HSE06 gives ZnGeTeO6 in P-31c, trigonal a net magnetization of 0.00 μB/atom.
r2SCAN predicts that AlZn2AsS2 in P3m1, trigonal has a net magnetization of 0.00 μB/atom.
r2SCAN+U predicts that beta′-MoO3 in P21/c has a net magnetization of 0.00 μB/atom.
HSE06 gives alpha-BeSO4 a net magnetization of 0.00 μB/atom.
r2SCAN predicts that Ti2ZrN4 in Cmcm, orthorhombic has a net magnetization of 0.00 μB/atom.
r2SCAN predicts that ZnReTi2 in Fm-3m, cubic has a net magnetization of 0.00 μB/atom.
r2SCAN gives ReTa3Lu12O28 in C2, monoclinic (remark: the magnetic order is undecided) a net magnetization of 0.05 μB/atom.
r2SCAN gives RhTcZr2 in Fm-3m, cubic a net magnetization of 0.00 μB/atom.